CaIrSi3 [I4mm], r2SCAN structure by DFT-HSE06 => Fermi velocity averaged over the Fermi surface 6.98 ×10⁵ m/s
D022 TaPd3 [I4/mmm], r2SCAN structure by DFT-r2SCAN => Fermi velocity averaged over the Fermi surface 6.34 ×10⁵ m/s
ZrP [Fm-3m], r2SCAN structure by r2SCAN + SOC => Fermi velocity averaged over the Fermi surface 8.66 ×10⁵ m/s
orthorhombic K2Au3 [No. 71], r2SCAN structure, axes a < b < c by r2SCAN + SOC => Fermi velocity averaged over the Fermi surface 9.77 ×10⁵ m/s
rhombohedral Nb6Zn7 [No. 166], r2SCAN structure by r2SCAN + SOC => Fermi velocity averaged over the Fermi surface 3.40 ×10⁵ m/s
BaCuSn2 [Cmcm], r2SCAN structure, axes c < a < b by DFT-r2SCAN => Fermi velocity averaged over the Fermi surface 7.01 ×10⁵ m/s
SrRu2As2 [I4/mmm], r2SCAN structure by DFT-HSE06 => Fermi velocity averaged over the Fermi surface 6.89 ×10⁵ m/s
tetragonal RuSn2 [No. 140], r2SCAN structure by DFT-r2SCAN => Fermi velocity averaged over the Fermi surface 6.82 ×10⁵ m/s
monoclinic IrTe2 [No. 5], r2SCAN structure, axes b < a < c by DFT-r2SCAN (remark: without dispersion, so weakly bound layers or chains may lie too far apart) => Fermi velocity averaged over the Fermi surface 5.76 ×10⁵ m/s
rhombohedral Pt2Te3 [No. 166], r2SCAN structure by LAK (remark: without dispersion, so weakly bound layers or chains may lie too far apart) => Fermi velocity averaged over the Fermi surface 6.24 ×10⁵ m/s
orthorhombic IrIn3 [No. 62], r2SCAN structure, axes c < a < b by DFT-HSE06 => Fermi velocity averaged over the Fermi surface 6.58 ×10⁵ m/s
rhombohedral Ca3Ag2Al7 [No. 166], r2SCAN structure by DFT-r2SCAN => Fermi velocity averaged over the Fermi surface 7.34 ×10⁵ m/s
rhombohedral KCu4As2 [No. 166], r2SCAN structure by DFT-HSE06 => Fermi velocity averaged over the Fermi surface 8.87 ×10⁵ m/s
hexagonal Hf6NiSb2 [No. 189], r2SCAN structure by DFT-r2SCAN => Fermi velocity averaged over the Fermi surface 4.12 ×10⁵ m/s
Ba4Bi3 [I-43d], r2SCAN structure by LAK (remark: without dispersion, so weakly bound layers or chains may lie too far apart) => Fermi velocity averaged over the Fermi surface 2.18 ×10⁵ m/s
hexagonal MgCo6Ge6 [No. 191], r2SCAN structure by DFT-PBEsol => Fermi velocity averaged over the Fermi surface 4.69 ×10⁵ m/s
L12 Al3Sc, r2SCAN structure by DFT-r2SCAN => Fermi velocity averaged over the Fermi surface 9.46 ×10⁵ m/s
D024 ZrPt3 [P63/mmc], r2SCAN structure by DFT-PBEsol => Fermi velocity averaged over the Fermi surface 5.51 ×10⁵ m/s
orthorhombic LaPtGa [No. 62], r2SCAN structure, axes b < a < c by DFT-PBEsol => Fermi velocity averaged over the Fermi surface 4.06 ×10⁵ m/s
hexagonal LaAuIn [No. 189], r2SCAN structure by DFT-HSE06 => Fermi velocity averaged over the Fermi surface 5.08 ×10⁵ m/s
hexagonal MoNiP2 [No. 194], r2SCAN structure by DFT-PBEsol => Fermi velocity averaged over the Fermi surface 4.78 ×10⁵ m/s
cubic NaPd3O4 [No. 223], r2SCAN structure by DFT-HSE06 => Fermi velocity averaged over the Fermi surface 5.01 ×10⁵ m/s
rhombohedral CoPtO2 [No. 166], r2SCAN structure by LAK => Fermi velocity averaged over the Fermi surface 11.0 ×10⁵ m/s
orthorhombic SrMgPt [No. 62], r2SCAN structure, axes b < a < c by LAK => Fermi velocity averaged over the Fermi surface 6.78 ×10⁵ m/s